* TiSi₃O₈ in Pmmm, #47: PET-OMAD-S (machine-learned potential) incompressibility 268 GPa
* Ti3Se5S in P31m: HSE06+D3(BJ) incompressibility 47 GPa